{"formula": "clean Si(111)-2×2 with adatoms", "case": "band of the rock of SiH3 bonded to Si (4 modes per cell) at the reacting site after the step Si2H6(g) → SiH3* + SiH3* (at an adatom and the nearest rest atom (bare Si and bare Si)), 1.5 nm² cell", "xc": "r2SCAN+rVV10", "remark": "the product may have lower forms", "harmonic wave number of the lowest-energy mode in the band [1/cm]": 496, "maximum harmonic wavenumber among the band's modes [1/cm]": 522}